DFT results

Formula  Symmetry  Functional  Remark  Result
GaZr4C2P  No. 187  PET-OMAD-S (machine-learned potential)  -  Hill shear modulus 92.18 GPa; Hill-averaged Young's modulus 226.8 GPa; stiffness matrix element C11 252.3 GPa; stiffness matrix element C12 88.66 GPa; stiffness matrix element C13 83.87 GPa; stiffness matrix element C33 245.4 GPa
Cd4ZnS2Te3  No. 8  Stillinger-Weber (force field)  -  Hill shear modulus 24.97 GPa; Hill-averaged Young's modulus 64.58 GPa; largest normal-mode wavenumber at the simulation cell's Brillouin-zone center 399.4 cm⁻¹; Poisson's ratio ν_H in the Hill approximation 0.293; polycrystalline P-wave velocity 3.921 km s⁻¹; aggregate shear-wave velocity V_S 2.121 km s⁻¹
ordered MgTe0.75S0.25  No. 38  HSE  doubtful: the cell is unstable against strain in DFT  Hill shear modulus 7.38 GPa; Hill-averaged Young's modulus 20.75 GPa; Poisson's ratio ν_H in the Hill approximation 0.406; polycrystalline P-wave velocity 3.731 km s⁻¹; aggregate shear-wave velocity V_S 1.486 km s⁻¹; Debye temperature Θ_D from the average sound velocity 158.2 K
Zn6Sb3AsO12  No. 7  r²SCAN  -  Hill shear modulus 17.35 GPa; Hill-averaged Young's modulus 43.28 GPa; largest normal-mode wavenumber at the simulation cell's Brillouin-zone center 767.2 cm⁻¹; ΔH_mix relative to Zn3As2O6 (P21/c) and Zn3Sb2O6 (P21/c) 0.927 meV atom⁻¹; Poisson's ratio ν_H in the Hill approximation 0.247; polycrystalline P-wave velocity 3.279 km s⁻¹